Q: What does HSE06 give for sinoite (disilicon dinitride oxide)?
A: The calculated electronic band gap is 6.6 eV.

Task: estimate the r²SCAN result for Hg2SiO4 (Fddd).
Answer: optical dielectric constant calculated with r2SCAN 4.09

Q: What does r²SCAN+rVV10 give for alpha-P4S3 (Pnma)?
A: The formation energy is -0.2 eV/atom.
When it is measured, the formation enthalpy is -53.5 kcal/mol (298 K).

Q: What does r²SCAN give for a neutral Cu vacancy defect in Cu3SbSe4 (Pmn21)?
A: The total magnetic moment change ΔM upon vacancy formation is 0.00 μ_B.

Task: estimate the HSE06 with spin-orbit coupling where it matters, at 300 K result for SrZrSe3 (Pnma).
Answer: HSE06 density-of-states hole mass mdh 0.43 m_0

Q: What does HSE06 give for Cu8Ga7RuO16 (P1)?
A: The calculated electronic band gap is 0.9 eV.

Q: What does r²SCAN+rVV10, with faces that a learned potential relaxed and DFT didn't give for Ba2Y3S6 (C2/m)?
A: The E_f (5 nm NP, from slabs relaxed by MLIP, not DFT) is -2.270 eV/atom.

Task: estimate the r²SCAN result for niobium hemicarbide (Nb2C) (P-3m1).
Answer: wavenumber of the lowest optical phonon at the Γ point 158 cm-1 and ω_max(Γ) without LO-TO splitting 614 cm-1

Q: What does r²SCAN give for Ti2ReB2 (P4/mbm)?
A: The D_calc is 9.06 g/cm3, the ΔE vs. competing phases is -45 meV atom⁻¹, the E_coh per atom is 6.76 eV/atom and the total density of states (TDOS) at EF is 0.21 per eV per atom.

Q: What does r²SCAN give for a neutral K vacancy in KAu2Cd3 (P6/mmm) (K-rich)?
A: The E_form is 1.6 eV.

Task: estimate the DD-r²SCANH with spin-orbit coupling result for Cd2GeAs4 (Pnma).
Answer: difference between the lowest direct and fundamental band gaps (E_dir − Eg) in DD-r2SCANH 0.22 eV

Task: estimate the HSE06 result for Ga2AlTe3 (C2/m).
Answer: calculated electronic band gap 1.9 eV

Q: What does HSE06 give for zirconium trisulphide (ZrS3) (P21/m)?
A: The calculated smallest direct gap is 2.06 eV.
Experiment gives it a smallest direct gap of 2.57 eV (ZrSe3 type, single crystal, E perpendicular to b, optical absorption).

Q: What does r²SCAN give for calcite-type iron(III) borate?
A: The formation energy is -2.1 eV/atom.

Q: What does r²SCAN+rVV10 give for Rb2Te2 (P-62m)?
A: The volume per atom is 47 A^3/atom.

Task: estimate the LDA result for the (20-21) surface of Hf4GaAlC2 (P-6m2).
Answer: surface energy γ 2.3 J m-2

Task: estimate the r²SCAN result for YPtSn (P-62m).
Answer: D_calc 10.30 g/cm3, ΔE vs. competing phases -154 meV atom⁻¹, E_coh per atom 5.54 eV/atom and total density of states (TDOS) at EF 0.30 per eV per atom

Q: What does r²SCAN+rVV10, against HSE06's band edges give for Na on the Zn site in HgZn3Se4 (Pmn21)?
A: The defect donor level below the conduction band edge is 1.59 eV, the acceptor ionization energy ΔEA from the valence band edge is 0.10 eV and the trap depth of the deepest defect level, relative to the nearest band edge is 0.10 eV.

Q: What does r²SCAN give for Pd3Pb2S2 (R-3m)?
A: The volume per atom is 21 A^3/atom.

Q: What does r²SCAN give for the (100) surface of ThAu2Al2 (P4/nmm)?
A: The vacuum work function is 4.2 eV.

Q: What does r²SCAN give for a neutral Ti vacancy defect in double perovskite lanthanum zinc titanate?
A: The total magnetic moment change ΔM upon vacancy formation is 0.00 μ_B.

Task: estimate the r²SCAN result for Pt6B (C2/c).
Answer: volume per atom 14 A^3/atom

Task: estimate the r²SCAN result for the (210) surface of LiCuO (I4/mmm).
Answer: surface energy γ 0.6 J m-2

Task: estimate the PBEsol result for the (111) surface of CuPt5S8 (F-43m) (another cut).
Answer: surface energy γ 0.7 J m-2